Computed values

Within r²SCAN+U, Li2CrV3O8 (space group C2/c) is found to have a Cr 3d orbital occupancy per atom of 4.1, a centre of gravity of the occupied Cr 3d states with respect to the top of the valence band of -2.96 eV, a V 3d orbital occupancy per atom of 3.0, a centre of gravity of the occupied V 3d states with respect to the top of the valence band of -3.56 eV, an O 2p orbital occupancy per atom of 5.0 and a centre of gravity of the occupied O 2p states with respect to the top of the valence band of -4.35 eV.
Within r2SCAN, monoclinic CuIrCa4 (space group C2/c, #15) is found to have an Ir 5d orbital occupancy per atom of 8.8, an occupied Ir 5d band centre relative to E_F of -2.06 eV, a Cu 3d orbital occupancy per atom of 9.9 and an occupied Cu 3d band centre relative to E_F of -2.82 eV.
cubic Sc2LaO4 (space group Fd-3m, #227) was studied in r2SCAN, where its La 5d orbital occupancy per atom equals 1.3, its occupied La 5d band centre relative to E_F equals -6.63 eV, its La 4f orbital occupancy per atom equals 0.3, its occupied La 4f band centre relative to E_F equals -3.88 eV, its Sc 3d orbital occupancy per atom equals 1.3 and its occupied Sc 3d band centre relative to E_F equals -5.78 eV.
Within r2SCAN, rhombohedral ZnPd4CaSb2 (space group R-3m, #166) is found to have a Sb 5p orbital occupancy per atom of 3.8 and an occupied Sb 5p band centre relative to E_F of -3.53 eV.
Tl2Cu2SeS3 (space group C2) was studied in r2SCAN, where its Tl 6s orbital occupancy per atom equals 1.3, its occupied Tl 6s band centre relative to E_F equals -6.84 eV, its Tl 6p orbital occupancy per atom equals 1.4, its Cu 3d orbital occupancy per atom equals 9.7, its occupied Cu 3d band centre relative to E_F equals -2.18 eV and its Se 4p orbital occupancy per atom equals 4.6.
monoclinic CuPd6La2 (space group C2/m, #12) was studied in r2SCAN, where its La 5d orbital occupancy per atom equals 2.0, its occupied La 5d band centre relative to E_F equals -2.79 eV, its La 4f orbital occupancy per atom equals 0.2, its occupied La 4f band centre relative to E_F equals -2.31 eV, its Pd 4d orbital occupancy per atom equals 9.3 and its occupied Pd 4d band centre relative to E_F equals -2.77 eV.
rhombohedral Pd6LaCa8 (space group R-3, #148) was studied in r2SCAN, where its La 5d orbital occupancy per atom equals 2.4, its occupied La 5d band centre relative to E_F equals -2.31 eV, its La 4f orbital occupancy per atom equals 0.2, its occupied La 4f band centre relative to E_F equals -2.51 eV, its Pd 4d orbital occupancy per atom equals 9.6 and its occupied Pd 4d band centre relative to E_F equals -3.03 eV.
Within r2SCAN, TaAl12 (space group Im-3) is found to have a Ta 5d orbital occupancy per atom of 4.7, an occupied Ta 5d band centre relative to E_F of -2.14 eV, an Al 3p orbital occupancy per atom of 2.0 and an occupied Al 3p band centre relative to E_F of -3.76 eV.
hexagonal SnAlSc4N2 (space group P-6m2, #187) was studied in r2SCAN, where its Sc 3d orbital occupancy per atom equals 1.7, its occupied Sc 3d band centre relative to E_F equals -2.45 eV, its Al 3p orbital occupancy per atom equals 2.4, its occupied Al 3p band centre relative to E_F equals -1.91 eV, its Sn 5s orbital occupancy per atom equals 1.5 and its occupied Sn 5s band centre relative to E_F equals -7.48 eV.
monoclinic H4O10USe2 (space group P21/c, #14) was studied in r²SCAN+rVV10, where its Se 4p orbital occupancy per atom equals 1.8, its centre of gravity of the occupied Se 4p states with respect to the top of the valence band equals -5.02 eV, its O 2p orbital occupancy per atom equals 4.7 and its centre of gravity of the occupied O 2p states with respect to the top of the valence band equals -2.68 eV.
Within r2SCAN, orthorhombic SnAg3Y2 (space group Fmmm, #69) is found to have a Sn 5p orbital occupancy per atom of 3.4 and an occupied Sn 5p band centre relative to E_F of -2.38 eV.
Ni8SbP2 (space group C2/m) was studied in r2SCAN, where its Ni 3d orbital occupancy per atom equals 8.9, its occupied Ni 3d band centre relative to E_F equals -2.11 eV, its Sb 5s orbital occupancy per atom equals 1.6, its occupied Sb 5s band centre relative to E_F equals -11.05 eV, its Sb 5p orbital occupancy per atom equals 3.7 and its occupied Sb 5p band centre relative to E_F equals -5.02 eV.
Within r2SCAN, orthorhombic GaIrNb14 (space group Cmmm, #65) is found to have a Ga 4p orbital occupancy per atom of 2.4 and an occupied Ga 4p band centre relative to E_F of -2.89 eV.
hexagonal AlZnTi (space group P-6m2, #187) was studied in r2SCAN, where its Ti 3d orbital occupancy per atom equals 3.1, its occupied Ti 3d band centre relative to E_F equals -1.52 eV, its Zn 3d orbital occupancy per atom equals 9.9, its occupied Zn 3d band centre relative to E_F equals -7.71 eV, its Al 3p orbital occupancy per atom equals 2.9 and its occupied Al 3p band centre relative to E_F equals -3.28 eV.
Within r2SCAN, orthorhombic CuCaSrAs2 (space group Cmc21, #36) is found to have a Cu 3d orbital occupancy per atom of 9.7, an occupied Cu 3d band centre relative to E_F of -2.57 eV, an As 4s orbital occupancy per atom of 1.8, an occupied As 4s band centre relative to E_F of -10.06 eV, an As 4p orbital occupancy per atom of 4.6 and an occupied As 4p band centre relative to E_F of -1.81 eV.
Mn2CoSi (space group I4/mmm) was studied in r2SCAN, where its Mn 3d orbital occupancy per atom equals 5.8, its occupied Mn 3d band centre relative to E_F equals -2.79 eV, its Co 3d orbital occupancy per atom equals 7.9, its occupied Co 3d band centre relative to E_F equals -2.73 eV, its Si 3p orbital occupancy per atom equals 3.2 and its occupied Si 3p band centre relative to E_F equals -4.85 eV.
Within r²SCAN+rVV10, monoclinic C16H8Br2N2 (space group Cc, #9) is found to have a C 2p orbital occupancy per atom of 2.7, a centre of gravity of the occupied C 2p states with respect to the top of the valence band of -5.02 eV, a H 1s orbital occupancy per atom of 0.7, a centre of gravity of the occupied H 1s states with respect to the top of the valence band of -6.04 eV, a N 2p orbital occupancy per atom of 3.5 and a centre of gravity of the occupied N 2p states with respect to the top of the valence band of -3.78 eV.
Within r2SCAN, tetragonal InPt6Ta (space group P4/mmm, #123) is found to have a Ta 5d orbital occupancy per atom of 3.7, an occupied Ta 5d band centre relative to E_F of -4.39 eV, a Pt 5d orbital occupancy per atom of 9.0, an occupied Pt 5d band centre relative to E_F of -3.82 eV, an In 5s orbital occupancy per atom of 1.2 and an occupied In 5s band centre relative to E_F of -6.69 eV.
Within r2SCAN, orthorhombic NbGd3O7 (space group Cmcm, #63) is found to have a Gd 5d orbital occupancy per atom of 1.1, a centre of gravity of the occupied Gd 5d states with respect to the top of the valence band of -2.61 eV, a Gd 4f orbital occupancy per atom of 7.1, a centre of gravity of the occupied Gd 4f states with respect to the top of the valence band of -2.35 eV, a Nb 4d orbital occupancy per atom of 2.5 and a centre of gravity of the occupied Nb 4d states with respect to the top of the valence band of -4.02 eV.
Within r²SCAN+rVV10, La3CoTe (space group Pnma) is found to have a La 5d orbital occupancy per atom of 2.3, an occupied La 5d band centre relative to E_F of -1.84 eV, a La 4f orbital occupancy per atom of 0.2, an occupied La 4f band centre relative to E_F of -1.61 eV, a Co 3d orbital occupancy per atom of 7.8 and an occupied Co 3d band centre relative to E_F of -1.87 eV.
NaYb2TaO6 (space group Pmn21) was studied in r2SCAN, where its O 2p orbital occupancy per atom equals 4.9 and its centre of gravity of the occupied O 2p states with respect to the top of the valence band equals -2.45 eV.
monoclinic HfTl2I4Br2 (space group C2/m, #12) was studied in r²SCAN+rVV10, where its Br 4p orbital occupancy per atom equals 5.3 and its centre of gravity of the occupied Br 4p states with respect to the top of the valence band equals -2.11 eV.
Within r2SCAN, tetragonal Ir3CoLa2As4 (space group P-4m2, #115) is found to have an Ir 5d orbital occupancy per atom of 8.0, an occupied Ir 5d band centre relative to E_F of -3.12 eV, an As 4s orbital occupancy per atom of 1.5, an occupied As 4s band centre relative to E_F of -12.06 eV, an As 4p orbital occupancy per atom of 3.5 and an occupied As 4p band centre relative to E_F of -4.54 eV.
Within r2SCAN, orthorhombic Al3GaFe4 (space group Pmmm, #47) is found to have an Al 3p orbital occupancy per atom of 2.5 and an occupied Al 3p band centre relative to E_F of -4.35 eV.